DFT results

According to HSE06 on r²SCAN geometries, an O atom (bonded to 1 In, 1 Ga and 1 Zn; 3.38 Å from the defect) at interstitial H (charge +1; as a hydroxyl; nearest metals Ga at 2.3 Å, Zn at 2.6 Å, Zn at 2.7 Å, Ga at 2.9 Å and In at 3.1 Å) in low-density amorphous structure of InGaZnO4 at 5.53 grams per cubic centimetre (remark: such values missed their lab check; a learned potential made the glass) has a C_Q(¹⁷O) of 4.72 MHz.